DFT results

r²SCAN gives YGe₃N₅ (P2₁/c, no. 14) a ΔH_f of -0.58 eV per atom.